Within r2SCAN+rVV10, a-Al30.5Sr11.9O57.6 (remark: a learned potential made the glass) is found to have a constant-volume specific heat (harmonic approximation, 100 K) of 0.236 J/(g K), a constant-volume specific heat (harmonic approximation, 150 K) of 0.363 J/(g K), a constant-volume specific heat (harmonic approximation, 200 K) of 0.469 J/(g K), a constant-volume specific heat (harmonic approximation, 250 K) of 0.554 J/(g K), a constant-volume specific heat (harmonic approximation, 300 K) of 0.620 J/(g K) and a constant-volume specific heat (harmonic approximation, 400 K) of 0.711 J/(g K).
a-Ta15.5Ti7.4La4.6Nb3.4O69 was studied in r2SCAN+rVV10 (remark: a learned potential made the glass), where its constant-volume specific heat (harmonic approximation, 100 K) equals 0.153 J/(g K), its constant-volume specific heat (harmonic approximation, 150 K) equals 0.226 J/(g K), its constant-volume specific heat (harmonic approximation, 200 K) equals 0.282 J/(g K), its constant-volume specific heat (harmonic approximation, 250 K) equals 0.324 J/(g K), its constant-volume specific heat (harmonic approximation, 300 K) equals 0.356 J/(g K) and its constant-volume specific heat (harmonic approximation, 400 K) equals 0.397 J/(g K).
amorphous germanium-tellurium-selenium (49 at.% Ge, 33 at.% Te and 18 at.% Se) was studied in r2SCAN+rVV10 (remark: a learned potential made the glass), where its constant-volume specific heat (harmonic approximation, 100 K) equals 0.205 J/(g K), its constant-volume specific heat (harmonic approximation, 150 K) equals 0.237 J/(g K), its constant-volume specific heat (harmonic approximation, 200 K) equals 0.250 J/(g K), its constant-volume specific heat (harmonic approximation, 250 K) equals 0.257 J/(g K), its constant-volume specific heat (harmonic approximation, 300 K) equals 0.262 J/(g K) and its constant-volume specific heat (harmonic approximation, 400 K) equals 0.266 J/(g K).
Within r2SCAN+rVV10, amorphous germanium-antimony-selenium (38 at.% Ge, 26 at.% Sb and 36 at.% Se) (remark: a learned potential made the glass) is found to have a constant-volume specific heat (harmonic approximation, 100 K) of 0.205 J/(g K), a constant-volume specific heat (harmonic approximation, 150 K) of 0.241 J/(g K), a constant-volume specific heat (harmonic approximation, 200 K) of 0.258 J/(g K), a constant-volume specific heat (harmonic approximation, 250 K) of 0.267 J/(g K), a constant-volume specific heat (harmonic approximation, 300 K) of 0.272 J/(g K) and a constant-volume specific heat (harmonic approximation, 400 K) of 0.277 J/(g K).
a-Si19.1Ca10.6P4B2.9O63.3 was studied in r2SCAN+rVV10 (remark: a learned potential made the glass), where its constant-volume specific heat (harmonic approximation, 100 K) equals 0.289 J/(g K), its constant-volume specific heat (harmonic approximation, 150 K) equals 0.439 J/(g K), its constant-volume specific heat (harmonic approximation, 200 K) equals 0.559 J/(g K), its constant-volume specific heat (harmonic approximation, 250 K) equals 0.656 J/(g K), its constant-volume specific heat (harmonic approximation, 300 K) equals 0.737 J/(g K) and its constant-volume specific heat (harmonic approximation, 400 K) equals 0.858 J/(g K).
Within r2SCAN+rVV10, a-Al32Y8O60 (remark: a learned potential made the glass) is found to have a constant-volume specific heat (harmonic approximation, 100 K) of 0.214 J/(g K), a constant-volume specific heat (harmonic approximation, 150 K) of 0.358 J/(g K), a constant-volume specific heat (harmonic approximation, 200 K) of 0.482 J/(g K), a constant-volume specific heat (harmonic approximation, 250 K) of 0.583 J/(g K), a constant-volume specific heat (harmonic approximation, 300 K) of 0.661 J/(g K) and a constant-volume specific heat (harmonic approximation, 400 K) of 0.769 J/(g K).
Within r2SCAN+rVV10, a-Sc10.5Ti9.8Zr9.1La6.9O63.8 (remark: a learned potential made the glass) is found to have a constant-volume specific heat (harmonic approximation, 500 K) of 0.598 J/(g K) and a constant-volume specific heat (harmonic approximation, 600 K) of 0.618 J/(g K).
a-Si0.536C0.214N0.25:H (16 at.% H, mass density 2.093 g cm⁻³) was studied in r2SCAN+rVV10 (remark: a learned potential made the glass), where its constant-volume specific heat (harmonic approximation, 500 K) equals 1.06 J/(g K) and its constant-volume specific heat (harmonic approximation, 600 K) equals 1.13 J/(g K).
Within r2SCAN+rVV10, amorphous germanium-antimony-selenium (37 at.% Ge, 5 at.% Sb and 58 at.% Se) (remark: a learned potential made the glass) is found to have a constant-volume specific heat (harmonic approximation, 100 K) of 0.220 J/(g K), a constant-volume specific heat (harmonic approximation, 150 K) of 0.263 J/(g K), a constant-volume specific heat (harmonic approximation, 200 K) of 0.283 J/(g K), a constant-volume specific heat (harmonic approximation, 250 K) of 0.294 J/(g K), a constant-volume specific heat (harmonic approximation, 300 K) of 0.301 J/(g K) and a constant-volume specific heat (harmonic approximation, 400 K) of 0.308 J/(g K).
Within r2SCAN+rVV10, a-Ge2PSe7 (remark: a learned potential made the glass) is found to have a constant-volume specific heat (harmonic approximation, 100 K) of 0.222 J/(g K), a constant-volume specific heat (harmonic approximation, 150 K) of 0.270 J/(g K), a constant-volume specific heat (harmonic approximation, 200 K) of 0.296 J/(g K), a constant-volume specific heat (harmonic approximation, 250 K) of 0.311 J/(g K), a constant-volume specific heat (harmonic approximation, 300 K) of 0.319 J/(g K) and a constant-volume specific heat (harmonic approximation, 400 K) of 0.329 J/(g K).
Within r2SCAN+rVV10, a-Si28.6Mg7.1O64.3 (remark: a learned potential made the glass) is found to have a constant-volume specific heat (harmonic approximation, 500 K) of 0.988 J/(g K) and a constant-volume specific heat (harmonic approximation, 600 K) of 1.05 J/(g K).
a-Zn18.5Si11.1W7.4O63 was studied in r2SCAN+rVV10 (remark: a learned potential made the glass), where its constant-volume specific heat (harmonic approximation, 100 K) equals 0.208 J/(g K), its constant-volume specific heat (harmonic approximation, 150 K) equals 0.294 J/(g K), its constant-volume specific heat (harmonic approximation, 200 K) equals 0.361 J/(g K), its constant-volume specific heat (harmonic approximation, 250 K) equals 0.412 J/(g K), its constant-volume specific heat (harmonic approximation, 300 K) equals 0.453 J/(g K) and its constant-volume specific heat (harmonic approximation, 400 K) equals 0.511 J/(g K).
Within r2SCAN, amorphous Zr72Ni22Mo6 (remark: a learned potential made the glass) is found to have a constant-volume specific heat (harmonic approximation, 500 K) of 0.291 J/(g K) and a constant-volume specific heat (harmonic approximation, 600 K) of 0.293 J/(g K).
Within r2SCAN+rVV10, a-IGO (Ga:In = 64:36) (remark: a learned potential made the glass) is found to have a constant-volume specific heat (harmonic approximation, 100 K) of 0.186 J/(g K), a constant-volume specific heat (harmonic approximation, 150 K) of 0.274 J/(g K), a constant-volume specific heat (harmonic approximation, 200 K) of 0.342 J/(g K), a constant-volume specific heat (harmonic approximation, 250 K) of 0.393 J/(g K), a constant-volume specific heat (harmonic approximation, 300 K) of 0.430 J/(g K) and a constant-volume specific heat (harmonic approximation, 400 K) of 0.479 J/(g K).
Within r2SCAN+rVV10, a-SiC19 (mass density 2.289 g cm⁻³) (remark: a learned potential made the glass) is found to have a constant-volume specific heat (harmonic approximation, 100 K) of 0.147 J/(g K), a constant-volume specific heat (harmonic approximation, 150 K) of 0.297 J/(g K), a constant-volume specific heat (harmonic approximation, 200 K) of 0.458 J/(g K), a constant-volume specific heat (harmonic approximation, 250 K) of 0.616 J/(g K), a constant-volume specific heat (harmonic approximation, 300 K) of 0.764 J/(g K) and a constant-volume specific heat (harmonic approximation, 400 K) of 1.02 J/(g K).
Within r2SCAN+rVV10, a-Si23.6Mg7.1Ge5O64.3 (remark: a learned potential made the glass; the cells have voids) is found to have a constant-volume specific heat (harmonic approximation, 100 K) of 0.262 J/(g K), a constant-volume specific heat (harmonic approximation, 150 K) of 0.407 J/(g K), a constant-volume specific heat (harmonic approximation, 200 K) of 0.527 J/(g K), a constant-volume specific heat (harmonic approximation, 250 K) of 0.624 J/(g K), a constant-volume specific heat (harmonic approximation, 300 K) of 0.704 J/(g K) and a constant-volume specific heat (harmonic approximation, 400 K) of 0.823 J/(g K).
amorphous Zr53Cu20Ni16Ta11 was studied in r2SCAN (remark: a learned potential made the glass), where its constant-volume specific heat (harmonic approximation, 100 K) equals 0.196 J/(g K), its constant-volume specific heat (harmonic approximation, 150 K) equals 0.235 J/(g K), its constant-volume specific heat (harmonic approximation, 200 K) equals 0.251 J/(g K), its constant-volume specific heat (harmonic approximation, 250 K) equals 0.260 J/(g K), its constant-volume specific heat (harmonic approximation, 300 K) equals 0.265 J/(g K) and its constant-volume specific heat (harmonic approximation, 400 K) equals 0.269 J/(g K).
Within r2SCAN+rVV10, amorphous arsenic-tellurium (46 at.% As and 54 at.% Te) (remark: a learned potential made the glass) is found to have a constant-volume specific heat (harmonic approximation, 100 K) of 0.187 J/(g K), a constant-volume specific heat (harmonic approximation, 150 K) of 0.213 J/(g K), a constant-volume specific heat (harmonic approximation, 200 K) of 0.224 J/(g K), a constant-volume specific heat (harmonic approximation, 250 K) of 0.230 J/(g K), a constant-volume specific heat (harmonic approximation, 300 K) of 0.233 J/(g K) and a constant-volume specific heat (harmonic approximation, 400 K) of 0.237 J/(g K).
Within r2SCAN+rVV10, amorphous H32N31B22Si15 at 1.967 g/cm³ (remark: a learned potential made the glass) is found to have a constant-volume specific heat (harmonic approximation, 100 K) of 0.251 J/(g K), a constant-volume specific heat (harmonic approximation, 150 K) of 0.427 J/(g K), a constant-volume specific heat (harmonic approximation, 200 K) of 0.601 J/(g K), a constant-volume specific heat (harmonic approximation, 250 K) of 0.769 J/(g K), a constant-volume specific heat (harmonic approximation, 300 K) of 0.926 J/(g K) and a constant-volume specific heat (harmonic approximation, 400 K) of 1.19 J/(g K).
Within r2SCAN+rVV10, a-Si25.8P6.5O67.7 (remark: a learned potential made the glass) is found to have a constant-volume specific heat (harmonic approximation, 500 K) of 0.964 J/(g K) and a constant-volume specific heat (harmonic approximation, 600 K) of 1.03 J/(g K).
Within r2SCAN, iron-cobalt-zirconium-boron metallic glass (58 at.% Fe, 16 at.% Co, 5 at.% Zr and 21 at.% B) (remark: a learned potential made the glass) is found to have a constant-volume specific heat (harmonic approximation, 500 K) of 0.480 J/(g K) and a constant-volume specific heat (harmonic approximation, 600 K) of 0.489 J/(g K).
cobalt-nickel-boron metallic glass (38 at.% Co, 33 at.% Ni and 29 at.% B) was studied in r2SCAN (remark: a learned potential made the glass), where its constant-volume specific heat (harmonic approximation, 500 K) equals 0.518 J/(g K) and its constant-volume specific heat (harmonic approximation, 600 K) equals 0.529 J/(g K).
a-Zn28.4In9.8Zr6.2O55.6 was studied in r2SCAN+rVV10 (remark: a learned potential made the glass), where its constant-volume specific heat (harmonic approximation, 100 K) equals 0.209 J/(g K), its constant-volume specific heat (harmonic approximation, 150 K) equals 0.300 J/(g K), its constant-volume specific heat (harmonic approximation, 200 K) equals 0.368 J/(g K), its constant-volume specific heat (harmonic approximation, 250 K) equals 0.416 J/(g K), its constant-volume specific heat (harmonic approximation, 300 K) equals 0.450 J/(g K) and its constant-volume specific heat (harmonic approximation, 400 K) equals 0.492 J/(g K).
copper-lanthanum-titanium metallic glass (64 at.% Cu, 23 at.% La and 13 at.% Ti) was studied in r2SCAN (remark: a learned potential made the glass), where its constant-volume specific heat (harmonic approximation, 100 K) equals 0.233 J/(g K), its constant-volume specific heat (harmonic approximation, 150 K) equals 0.273 J/(g K), its constant-volume specific heat (harmonic approximation, 200 K) equals 0.290 J/(g K), its constant-volume specific heat (harmonic approximation, 250 K) equals 0.299 J/(g K), its constant-volume specific heat (harmonic approximation, 300 K) equals 0.304 J/(g K) and its constant-volume specific heat (harmonic approximation, 400 K) equals 0.309 J/(g K).